Compound & System & Theory & Remark & Shortest P–N distance between the molecule and the surface (P in the molecule, N in the surface) [Å] & Shortest O–Ti distance between the molecule and the surface (O in the molecule, Ti in the surface) [Å] & Relative lengthening of the molecule's most elongated P-O bond upon adsorption [%] & net Bader charge of the adsorbed molecule [e] \\
\hline
bare (100) face of TiN & butylphosphonic acid adsorbed, simulation cell cross-section 1.16 nm² & r2SCAN+rVV10 & the adsorbed molecule has all but reacted & 1.66 & 2.11 & 15 & -0.02 \\